First-principles data

Crystal  System  Functional  Remark  Mo 3d5/2 core-level binding energy (CLBE, Fermi-level reference, aligned to one measured peak) [eV]  Mo 3d5/2 binding energy shift relative to the substrate peak [eV]
bare Mo(110) surface  surface Mo atom (bonded to 10 Mo, and to Cl of the adsorbate; 0.1 Å above the adsorbate-free surface's top heavy atom; one of 2 alike) beside intact adsorbed SiMeCl3, coverage 0.89 per nm²  PBEsol ΔSCF on r2SCAN+rVV10 geometries  its lab check passed, but had no case like this; at best metastable, as a reacted form is lower  227.73  -0.16